According to r2SCAN+D3(BJ), monoclinic MoReS2Se2 (space group Pm, monoclinic) has an average spacing between neighboring layers of 6.372 Å. According to rVV10, a sheet of monoclinic MnNi2S6 (space group C2/m, monoclinic) (1 layer) has an IP of 5.87 eV.